DFT results

Crystal & Space group & System & Method & Total magnetic moment per atom [μ_B/atom] \\
\hline
EuTe & Fm-3m & (001) surface, 6.4 Å film & DFT (LDA) & 3.49 \\
β-iron monoboride & Pnma & (001) slab, 4.0 Å thick film & DFT-PBE & 1.00 \\
MnFePdSi & - & thin (110)-oriented layer, ~8 Å thick, outermost Fe replaced by Cu & RPBE & 1.15 \\
orthorhombic CoFe & Imma & (010) slab, 5.9 Å thick film & DFT-PBE & 2.23 \\